r²SCAN+rVV10 predicts that ZrAg₄As₃ (P2₁/m) has a density of 8.54 g/cm³, an energy above competing phases of 103 meV/atom and a states at Fermi level of 0.24 per eV per atom.
r²SCAN+rVV10 gives rutile HfO₂ a density of 9.34 g/cm³ and a cohesive energy of 7.94 eV/atom. When HfO2 (monoclinic, P21/c) is measured, the cohesive energy is 7.6959 eV per atom (0 K). When HfO2 (phase not stated) is measured, the density is 10.2 g/cm³.